Calculated properties

formula; space group; case; theory; remark; result
SiMe3(NEt2) adsorbed on bare W(110); -; coverage 0.88 per nm², intact; r2SCAN+rVV10; -; "shortest bond from adsorbate N to surface W 2.58 Å; shortest bond from adsorbate H to surface W 2.20 Å; largest Si-N bond length change, adsorbed minus free molecule 0.097 Å; largest C-N bond length change, adsorbed minus free molecule 0.039 Å; largest C-H bond length change, adsorbed minus free molecule 0.027 Å"
gaseous BH(OtBu); -; name: (tert-butoxo)hydridoboron; r2SCAN-D4//ωB97X-D3(BJ); not checked against measurements; "vertical ionization energy 7.58 eV; adiabatic ionization energy 5.92 eV; adiabatic electron affinity (AEA) -0.13 eV; first VDE of the corresponding monoanion 0.18 eV"
dissociation step CCC(ad) → C2(ad) + C(ad) on RhSi(011) with silicon termination (MnP-type unit cell with b < a < c); -; -; rev-vdW-DF2; -; "C–C separation in the transition state of the bond undergoing scission 2.33 Å; ν_imag of the transition state (magnitude, slab frozen) 225 cm^-1; q_Bader(ads) at the TS -1.98 e; ZPE correction to the forward barrier -0.07 eV"
zinc blende GaN with Dy on 33.3% of the cation sites; -; stress-free, one quasi-random Ga32Dy16N48 cell; r²SCAN; not checked against measurements; energy relative to the wurtzite-type (B4) structure 66.4 meV per formula unit
gaseous SnCl(OH); -; name: chloro(hydroxo)tin; binary-encounter-Bethe (BEB) theory on Hartree-Fock orbitals with an ωB97M-V threshold; not checked against measurements; "electron-impact total ionization cross section (TICS) at 100 eV 8.24 Å²; electron-impact total ionization cross section (TICS) at 200 eV 6.41 Å²; electron-impact total ionization cross section (TICS) at 500 eV 3.71 Å²; electron-impact total ionization cross section (TICS) at 1000 eV 2.23 Å²"
surface step NH₃* + O* → NH₂* + OH* on the Al/Sc-terminated (111) face of Al₃Sc; -; -; harmonic transition-state theory on optB88-vdW//rev-vdW-DF2; the same calculation in rev-vdW-DF2 missed its lab check on barriers; "log10 k_fwd (s⁻¹ per site, unit coverages) at 200 °C -0.3; log10 k_fwd (s⁻¹ per site, unit coverages) at 300 °C 1.8; log10 k_fwd (s⁻¹ per site, unit coverages) at 400 °C 3.3; log₁₀(k_−1/s⁻¹), reverse step, per site with θ = 1 for each reacting adsorbate, T = 300 °C 8.7"
regular O atom near the a-SiO₂/a-InGaZnO₄ interface; -; 5.6 Å into the amorphous SiO2 from interface 1, total charge +1, reaction: O-H → H on another O, sought towards the channel's middle; HISS; "one path at one site in one model; not checked against measurements"; barrier for the forward reaction 0.48 eV
gaseous Ga(C13H35N3Si3)Cl (C13H35N3Si3 has SMILES C[Si](C)(C)[N-]CCN(CC[N-][Si](C)(C)C)[Si](C)(C)C); -; from the crystal with space group P21/c, 4 formula units per primitive cell, hypothetical packing copied from the Al analogue; rev-vdW-DF2; -; "magnitude of the molecular dipole 5.35 D; average length of the Ga–Cl bonds 2.209 Å; average length of the Ga–N bonds 1.964 Å"
zinc-blende AlP; F-43m; Co on Al's site, charge -1, 3 unpaired electrons, no free-carrier scattering; HSE06 (partly with r2SCAN force constants) + T-matrix and Boltzmann transport; "the same calculation in r2SCAN missed its lab check on dopants that give free carriers; the defect's scattering is probably a little low; leaves out scattering by the defect's spin or reorientation"; "number density of defects degrading the 300 K lattice thermal conductivity by 10% 1.3e+19 cm^-3; number density of defects degrading the 300 K lattice thermal conductivity by 50% 1.8e+20 cm^-3"
CH2C adsorbed on N-terminated ε-TaN(10-11); -; -; rev-vdW-DF2; -; "shortest C–Ta bond length between adsorbate and surface 2.15 Å; C–C bond length in the adsorbate 1.40 Å; carbon–hydrogen bond length in the adsorbate 1.10 Å"
gas-phase reaction Cu(acac)(PF3) → Cu(acac) + PF3; -; acac: acetylacetonato; a collision-limit estimate on PBE0-D3(BJ); not checked against measurements; "log10 of an upper bound on the high-pressure rate constant in s⁻¹ at 200 °C 2.0; log10 of an upper bound on the high-pressure rate constant in s⁻¹ at 300 °C 4.7; log10 of an upper bound on the high-pressure rate constant in s⁻¹ at 400 °C 6.7"
gas-phase reaction NbH5 + H2O → NbH4(OH) + H2; -; -; r2SCAN-D4//PBE0-D3(BJ); not checked against measurements; ΔH_rxn at 298 K -199.0 kJ mol⁻¹
near-interface hydrogen interstitial in SiO₂/Si(001) model 2; -; 0.1 Å into the Si from interface 2, bonded to 2 Si at charge +1, bonded to 1 Si at charge -1; HSE; "one site in one model; shallow levels aren't counted"; "stable charge state at the Si VBM 1 e; equilibrium defect charge for the Fermi level at EC of Si 0.00 e"
free pair of neutral rhodium and hafnium atoms; -; lowest electronic state found, relative to the separate atoms; scalar-relativistic CCSD(T); "not checked against measurements; less sure, as one determinant describes the pair poorly"; interaction energy ΔE_int at 0.6 Å 1891.0 eV
interstitial Cl in amorphous Ga2O3; -; mean over sites, Fermi level at the conduction band minimum, against ½Cl2; r²SCAN; "a learned potential made the glass; not checked against measurements"; ΔEf (charge -1) -1.20 eV
clean TiN(100); -; reaction butanal → C4H7O* + H* (by C-H scission, on the surface's metal atoms), 1.16 nm² cell, gas at 10 Pa; transition-state theory on optB88-vdW//r2SCAN+rVV10; "r2SCAN+rVV10 missed its lab check on sticking probabilities; assumes that the H is carried off"; "log10(net TOF / s⁻¹) at 150 °C, without competing reactions 2.5; log10(net TOF / s⁻¹) at 250 °C, without competing reactions 3.1; log10(net TOF / s⁻¹) at 350 °C, without competing reactions 2.5; log10(net TOF / s⁻¹) at 450 °C, without competing reactions 2.1"